Formula; Symmetry; System; Method; Isomeric shift of Np referred to NpAl₂ [mm/s]
NpPuS3; Pnma; 237Np Mössbauer spectrum; r2SCAN; 21